DFT results

Crystal & Symmetry & Case & Functional & Result \\
\hline
ordered FrNa$_{0.5}$Li$_{0.5}$Te & P$\bar{4}$m2, No. 115 & - & HSE & calculated smallest direct gap 2.599 eV; hole mass (harmonic mean over directions) 0.786 m_e \\
Ni1 Pd3 & Cmmm, No. 65 & keeping the PtPd$_{3}$ lattice & PET-OMat-S (machine-learned potential) & shear modulus (Hill average) 41.02 GPa; Young's modulus (Hill average) 110.4 GPa; Poisson's ratio (Hill average) 0.346; longitudinal speed of sound in a polycrystal 4.121 km/s; transverse speed of sound in a polycrystal 2.001 km/s; elastic Debye temperature 269.6 K \\